DFT results

| Crystal | Symmetry | experimental value | Functional | Calculated smallest valence-to-conduction band separation at the same k-point [eV] | Density [g/cm^3] | E_hull (compound itself excluded from the hull) [meV atom⁻¹] |
|---|---|---|---|---|---|---|
| zinc-blende aluminum arsenide | F-43m | smallest direct gap 2.95 eV (cubic), density 3.7 g/cm³ (zincblende, 298 K) | HSE06+D3 | 3.16 | 3.82 | -547 |